Simulation summary

PBEsol run on cobalt silver silicide CoAgSi4 [R-3m], (11-20) surface, film 3.8 angstroms in thickness finished: mean distance to the nearest neighbour = 2.270 Å, distance between the film's outermost nuclei = 1.999 Å, shortest distance between two atoms = 2.185 Å
PBE run on InSbTe3 [Cc], (010) surface, film 12.2 angstroms in thickness finished: mean distance to the nearest neighbour = 2.813 Å, distance between the film's outermost nuclei = 10.43 Å, shortest distance between two atoms = 2.694 Å
PBEsol run on ordered Sn0.75Ge0.25 [C2/c], (001) surface, film 6.0 angstroms in thickness finished: mean distance to the nearest neighbour = 2.851 Å, distance between the film's outermost nuclei = 4.554 Å, shortest distance between two atoms = 2.489 Å
r2SCAN run on ordered AsSbBr1.5Cl1.5I3, two-dimensional crystal finished: mean distance to the nearest neighbour = 2.532 Å, height between the outermost atoms = 3.546 Å, lattice constant a = 7.501 Å, lattice constant b = 12.99 Å, mean distance from Cl to its nearest neighbour = 2.223 Å, mean distance from Br to its nearest neighbour = 2.401 Å
PBE run on Ni-Au compound NiAu [R-3m], (10-10) surface, film 5.7 angstroms in thickness finished: mean distance to the nearest neighbour = 2.537 Å, distance between the film's outermost nuclei = 5.007 Å, shortest distance between two atoms = 2.419 Å
PBE+D3(BJ) run on ordered In0.5Ga0.5S [R3m], two-dimensional crystal, number of layers: 4 finished: mean distance to the nearest neighbour = 2.445 Å, height between the outermost atoms = 28.66 Å, mean spacing of the layers = 7.908 Å
PBE+D3(BJ) run on tin copper oxide SnCuO2 [P4mm], two-dimensional crystal, number of layers: 2 finished: mean distance to the nearest neighbour = 2.020 Å, height between the outermost atoms = 5.928 Å, mean spacing of the layers = 4.380 Å
PBE run on platinum palladium silicide PtPdSi2 [P21/m], (010) surface, film 7.1 angstroms in thickness finished: mean distance to the nearest neighbour = 2.399 Å, distance between the film's outermost nuclei = 5.310 Å, shortest distance between two atoms = 2.356 Å
r2SCAN run on eta-Zn2Mg [P63/mmc], (10-10) surface, film 13.4 angstroms in thickness finished: mean distance to the nearest neighbour = 2.685 Å, distance between the film's outermost nuclei = 12.27 Å, shortest distance between two atoms = 2.463 Å
r2SCAN+D3(BJ) run on O1-CoO2 [P-3m1], sheet, 3 layers finished: mean distance to the nearest neighbour = 1.857 Å, height between the outermost atoms = 10.49 Å, mean spacing of the layers = 4.311 Å
PBE+D3(BJ) run on tin beryllium sulfide SnBeS2 [Cm], two-dimensional crystal, number of layers: 2 finished: mean distance to the nearest neighbour = 2.211 Å, height between the outermost atoms = 7.443 Å, mean spacing of the layers = 4.604 Å
r2SCAN+D3(BJ) run on ordered Hf0.8Zr0.2Se2 [C2/m], two-dimensional crystal, layer number N = 1 finished: mean distance to the nearest neighbour = 2.666 Å, height between the outermost atoms = 3.126 Å, lattice constant a = 3.765 Å, lattice constant b = 32.55 Å
PBEsol run on wurtzite CuCl [P63mc], (11-20) surface, film 3.7 angstroms in thickness finished: mean distance to the nearest neighbour = 2.201 Å, distance between the film's outermost nuclei = 2.166 Å, shortest distance between two atoms = 2.201 Å
PBE run on Si2CN4 [Aea2], (100) surface, 8.3 Å film finished: mean distance to the nearest neighbour = 1.482 Å, distance between the film's outermost nuclei = 6.820 Å, shortest distance between two atoms = 1.201 Å
r2SCAN run on α-cristobalite SiO2 [P41212], (001) surface, 7.1 Å film finished: mean distance to the nearest neighbour = 1.575 Å, distance between the film's outermost nuclei = 5.975 Å, shortest distance between two atoms = 1.514 Å
PBE run on Ti-Re compound TiRe [Cmmm], (010) surface, film 9.1 angstroms in thickness finished: mean distance to the nearest neighbour = 2.640 Å, distance between the film's outermost nuclei = 7.019 Å, shortest distance between two atoms = 2.615 Å
r2SCAN run on strontium gold silicide SrAuSi3 [I4mm], (100) surface, film 8.8 angstroms in thickness finished: mean distance to the nearest neighbour = 2.602 Å, distance between the film's outermost nuclei = 6.836 Å, shortest distance between two atoms = 2.419 Å
PBEsol run on CrZrCN [P3m1], (11-20) surface, film 6.0 angstroms in thickness finished: mean distance to the nearest neighbour = 1.905 Å, distance between the film's outermost nuclei = 4.638 Å, shortest distance between two atoms = 1.816 Å
PBE run on zinc tin nitride ZnSnN2 [P-6m2], (11-20) surface, film 5.5 angstroms in thickness finished: mean distance to the nearest neighbour = 2.069 Å, distance between the film's outermost nuclei = 3.757 Å, shortest distance between two atoms = 2.024 Å
PBEsol run on titanium silicide TiSi [Cmmm], (010) surface, film 8.2 angstroms in thickness finished: mean distance to the nearest neighbour = 2.617 Å, distance between the film's outermost nuclei = 6.158 Å, shortest distance between two atoms = 2.616 Å
LDA run on cobalt nickel silicide CoNiSi4 [R-3m], (11-20) surface, film 3.7 angstroms in thickness finished: mean distance to the nearest neighbour = 2.257 Å, distance between the film's outermost nuclei = 2.017 Å, shortest distance between two atoms = 2.240 Å
r2SCAN run on ruthenium nickel silicide RuNiSi [P-62m], (10-10) surface, film 11.5 angstroms in thickness finished: mean distance to the nearest neighbour = 2.375 Å, distance between the film's outermost nuclei = 9.863 Å, shortest distance between two atoms = 2.336 Å
PBE+D3(BJ) run on TiZnO2Cl2 [Pmm2], two-dimensional crystal, number of layers: 2 finished: mean distance to the nearest neighbour = 2.094 Å, height between the outermost atoms = 13.49 Å, mean spacing of the layers = 8.087 Å
PBE run on Cd3SSeTe [Imm2], (010) surface, 4.4 Å film finished: mean distance to the nearest neighbour = 2.586 Å, distance between the film's outermost nuclei = 4.252 Å, shortest distance between two atoms = 2.473 Å
PBEsol run on Mn-Au compound MnAu2 [I4/mmm], (001) surface, film 12.9 angstroms in thickness finished: mean distance to the nearest neighbour = 2.739 Å, distance between the film's outermost nuclei = 11.37 Å, shortest distance between two atoms = 2.730 Å
PBE run on CdPbSeTe [R3m], (11-20) surface, film 6.5 angstroms in thickness finished: mean distance to the nearest neighbour = 2.781 Å, distance between the film's outermost nuclei = 5.300 Å, shortest distance between two atoms = 2.647 Å
r2SCAN+D3(BJ) run on rhombohedral Bi2Te3, two-dimensional crystal, layer number N = 1 finished: mean distance to the nearest neighbour = 3.095 Å, height between the outermost atoms = 7.552 Å, lattice constant a = 4.373 Å
PBE run on MnP-type PtGe [Pnma], (001) surface, 9.2 Å film finished: mean distance to the nearest neighbour = 2.510 Å, distance between the film's outermost nuclei = 8.425 Å, shortest distance between two atoms = 2.473 Å
PBEsol run on ordered Cd0.5Zn0.5O [P3m1], (11-20) surface, film 10.1 angstroms in thickness finished: mean distance to the nearest neighbour = 1.984 Å, distance between the film's outermost nuclei = 8.915 Å, shortest distance between two atoms = 1.865 Å
PBE+D3(BJ) run on Sb2Te3 [R-3m], two-dimensional crystal, layer number N = 1 finished: mean distance to the nearest neighbour = 3.023 Å, height between the outermost atoms = 7.406 Å, lattice constant a = 4.234 Å
PBEsol run on brookite (TiO2), (010) surface, film 4.6 angstroms in thickness finished: mean distance to the nearest neighbour = 1.819 Å, distance between the film's outermost nuclei = 3.914 Å, shortest distance between two atoms = 1.804 Å
PBEsol run on Co-Ni-Cu compound CoNiCu [P3m1], (11-20) surface, film 4.9 angstroms in thickness finished: mean distance to the nearest neighbour = 2.366 Å, distance between the film's outermost nuclei = 3.665 Å, shortest distance between two atoms = 2.335 Å